Within r²SCAN+rVV10, NiAuO2(NO3) (P-1, triclinic) is found to have an E_f of -0.43 eV/atom.
CaBi2SiO6 (P21/c) was studied in r²SCAN+rVV10, where its E_f equals -2.33 eV/atom.
Within r²SCAN+rVV10, GeW2O6 (P21/c, monoclinic) is found to have an E_f of -2.05 eV/atom.
Within r²SCAN+rVV10, tin molybdenum nitride (SnMoN) (P321, trigonal) is found to have an E_f of -0.28 eV/atom.
Within r2SCAN, Rh40Be19Si21 (I4/m) is found to have an E_f of -0.82 eV/atom.
Within r2SCAN, niobium vanadium oxide (NbVO5) (Pnma, orthorhombic) is found to have an E_f of -2.69 eV/atom.
yttrium zirconium cobalt antimonide (Y3Zr3CoSb2) (P-62m, hexagonal) was studied in PBEsol, where its E_f equals -0.63 eV/atom.
calcium ruthenium oxide (CaRu2O5) (C2/c, monoclinic) was studied in r2SCAN, where its E_f equals -1.66 eV/atom.
Within r²SCAN+rVV10, Sc2Te2S (C2/m, monoclinic) is found to have an E_f of -1.67 eV/atom.
CuAgC (P-3m1) was studied in r2SCAN, where its E_f equals 0.69 eV/atom.
Within r2SCAN, W2SiO6 (P21) is found to have an E_f of -2.30 eV/atom.
Within r2SCAN, LiIn2Si2N5 (P21, monoclinic) is found to have an E_f of -0.81 eV/atom.